Formula & Space group & Case & Theory & Remark & Result & observed \\
\hline
potassium gold iodide KAuI$_{2}$ & C2/m & - & GGA-PBEsol & - & B$_{0}$ 6 GPa & - \\
Sr$_{2}$Mg$_{2}$Zn$_{2}$Si$_{3}$Ge & C2 & same cell size and shape as Sr$_{2}$Mg$_{2}$Au$_{2}$Si$_{3}$Ge & r²SCAN & without LO-TO splitting & highest phonon wavenumber at q = 0 (without LO–TO splitting) 370 cm-1 & - \\
K2NaLiTe2 & P-4m2 & - & GGA-PBEsol & - & calculated lowest direct bandgap 2.201 eV & - \\
TaNi$_{6}$Sn intermetallic & P4/mmm & - & r²SCAN & - & volume per atom 12.3 A^3/atom & - \\
Te4As3PI4 & P3m1 & +2.4% uniaxial strain along [1-100] & LDA & - & volume per atom 29.6 A^3/atom & - \\
Nb$_{5}$Pb intermetallic & Cmmm & - & MACE-MPA-0 (machine-learned potential) & - & G$_{H}$ 48.87 GPa; VRH Young's modulus 134.0 GPa; isotropic Poisson ratio (VRH) 0.371; longitudinal sound velocity v$_{l}$ (polycrystalline) 4.944 km s⁻¹; polycrystalline shear wave velocity 2.238 km s⁻¹; θ$_{D}$ from the mean sound velocity 281.3 K & - \\
cuprite Cu$_{2}$O & - & +3% strain along [110], no Poisson relaxation & HSE06 & - & calculated bandgap 1.97 eV & unstrained Cu2O (cuprite, Pn-3m): band gap = 2.1 eV \\
lanthanum platinum germanide LaPt$_{2}$Ge$_{2}$ & I4/mmm & - & SCAN+rVV10 & - & DOS near E$_{F}$ (about ±0.2 eV) 0.579 states/eV per atom & - \\
Bi3SbS3Te3 & Pm & -2.4% uniaxial strain along [010] & ωB97X & - & calculated bandgap 4.82 eV & - \\
SrGe$_{2}$Br$_{5}$Cl & Cm & - & r²SCAN+rVV10 & - & electron effective mass m* 0.67 m₀ & - \\
palladium aluminum germanide Pd$_{5}$AlGe & P4/mmm & - & SCAN & - & DOS near E$_{F}$ (about ±0.2 eV) 0.319 states/eV per atom & - \\
potassium sodium thallium iodide KNaTl$_{2}$I$_{4}$ & P2/m & - & HSE06 & - & calculated bandgap 3.56 eV & - \\
TaW$_{2}$ intermetallic & Cmme & - & PET-OMat-S (machine-learned potential) & - & formation enthalpy -0.03 eV/atom & - \\
YCu$_{4}$Zn$_{2}$ intermetallic & I4/mmm & - & r²SCAN+SOC & - & volume per atom 14.4 A^3/atom & - \\
K2AuCuS2 & C2/m & - & r²SCAN & - & electron effective mass m* 0.36 m₀ & - \\
Ca$_{3}$AsFBr$_{2}$ & P4/mmm & - & TM & - & volume per atom 27.0 A^3/atom & - \\
cadmium zinc selenide CdZnSe$_{2}$ & Pmn2$_{1}$ & - & GGA-PBEsol & - & volume per atom 25.1 A^3/atom & - \\
CsCaH$_{2}$F & P4/mmm & - & GGA-PBEsol & - & θ$_{D}$ from the mean sound velocity 323.8 K & - \\
K$_{6}$OTe$_{2}$ & P$\bar{3}$m1 & - & GGA-PBEsol & - & formation enthalpy -1.05 eV/atom & - \\
aluminum oxide Al$_{2}$O$_{3}$ & R3m & +2.4% biaxial strain parallel to (10$\bar{1}$0) & PET-MAD-S 1.6+D3(BJ) (machine-learned potential) & - & strain energy per atom 11.35 meV/atom; average in-plane stress (σ$_{xx}$ + σ$_{yy}$)/2 (tensile > 0) 8.248 GPa & - \\
Hf2Zr2CN3 & P-3m1 & - & r²SCAN & - & lattice parameter along the a axis 3.188 Å; c lattice constant 10.97 Å; crystallographic density D$_{x}$ 10.20 g/cm³; average nearest-neighbor distance 2.281 Å & - \\
rubidium silver gold sulfide RbAg$_{2}$AuS$_{2}$ & C2/m & - & r²SCAN & - & volume per atom 28.5 A^3/atom & - \\
Hg$_{4}$SiGe$_{3}$Te$_{4}$ & P3m1 & -0.75% biaxial strain parallel to (0001) & HSE06 & - & calculated bandgap 0.00 eV & - \\
WTaPd4 & P4/mmm & - & EAM (force field) & doubtful: it relaxed to a cell whose proportions differ from the given one's by over 8% & elastic stiffness c11 262.0 GPa; elastic stiffness c12 71.09 GPa; elastic stiffness c13 128.9 GPa; elastic stiffness c33 185.9 GPa; elastic stiffness c44 49.92 GPa & - \\